{"formula": "β-Ge3N4", "sg": "P63/m", "xc": "r²SCAN", "calculated VBM–CBM gap [eV]": 2.61}
{"formula": "Nb4RuMo3", "sg": "#123", "xc": "AM05", "average DOS within approximately ±0.2 eV of the Fermi level [states/eV per atom]": 0.618}